Calculated properties

Within HSE06 hybrid DFT, a substitutional O impurity at the C site (O_C) in Hf3CSb (Cmcm, no. 63) (site fraction 1/6) is found to have a substitution energy of -2.2 eV.

Within HSE06 hybrid DFT, a substitutional Ge impurity at the Al site (Ge_Al) in gamma titanium monoaluminide (site fraction 1/16) is found to have a substitution energy of -0.4 eV.

Within PET-MAD-S 1.6 (machine-learned potential), a substitutional Se impurity at the C site (Se_C) (next to 6 Ta) in Nb3Ta2C2N3 (P3m1, no. 156) (site fraction 1/8) is found to have a substitution energy of 1.6 eV.

Within PET-OMAD-S (machine-learned potential), a substitutional Nb impurity at the Ta site (Nb_Ta) in ZnNiRhTa (I-4m2, no. 119) (site fraction 1/8) is found to have a substitution energy of 0.2 eV.

A substitutional Ta impurity at the Cr site (Ta_Cr) in C15 Cr2Nb (Fd-3m, no. 227) (site fraction 1/16) was studied in vdW-DF2, where its substitution energy equals 0.3 eV.

Within r²SCAN+rVV10, a substitutional I impurity at the Te site (I_Te) (next to 2 Hf and 1 Zr) in ordered Hf0.75Zr0.25S1.25Te0.75 (Pm, no. 6) (site fraction 1/6) (remark: doubtful: it includes the strain energy of another functional's geometry) is found to have a substitution energy of -0.3 eV.

Within OFR2, a substitutional Ge impurity at the Si site (Ge_Si) in ZrCo2Si2 (I4/mmm, no. 139) (site fraction 1/10) (remark: doubtful: it includes the strain energy of another functional's geometry) is found to have a substitution energy of 0.8 eV.

A substitutional C impurity at the N site (C_N) (next to 1 Al, 1 In and 4 Sc) in ordered Sc0.625In0.25Al0.125N (C222, no. 21) (site fraction 1/16) was studied in DFT-LDA (remark: doubtful: it includes the strain energy of another functional's geometry), where its substitution energy equals 4.4 eV.

Within r2SCAN meta-GGA, Rh substituting for Co (next to 5 Hf and 2 Zr) in Hf3ZrCo2 (Pmc21) (1 in 8) is found to have a substitution energy of -1.2 eV.

Pd substituting for Ta (site 1 of 2) in 6R-TaS2 (R3m) (1 in 8) was studied in HSE06+D3(BJ), where its substitution energy equals 3.4 eV.

Ge substituting for Bi in BaLaNiBiO6 (Cm) (1 in 4) was studied in r2SCAN meta-GGA (remark: doubtful: the cells may be in different spin or electronic states, so their differences needn't come from the stated change), where its substitution energy equals -3.5 eV.

S substituting for As (next to 1 Al and 3 Ga) in Ga2Al2AsSb3 (Pm) (1 in 4) was studied in r²SCAN+D3(BJ)-ATM (remark: doubtful), where its substitution energy equals 0.2 eV.

Within DFT (PBEsol), a substitutional Hg impurity at the Ga site (Hg_Ga) (4-fold site) in Ga3Ir4TaCa2 (C222, no. 21) (site fraction 1/9) (remark: doubtful: it relaxed to a cell whose proportions differ from the given one's by over 8%) is found to have a substitution energy of 1.9 eV.

Within PET-MAD-S 1.6 (machine-learned potential), a substitutional Hf impurity at the Sc site (Hf_Sc) (6-fold site) in IrSc2 (Fd-3m, no. 227) (site fraction 1/16) is found to have a substitution energy of -0.2 eV.

As substituting for S in RbEuS2 (R-3m) (1 in 14) was studied in DFT (PBEsol), where its substitution energy equals 2.6 eV.

Sn substituting for In in Ti2InN (P63/mmc) (1 in 8) was studied in HSE06 hybrid DFT, where its substitution energy equals 0.1 eV.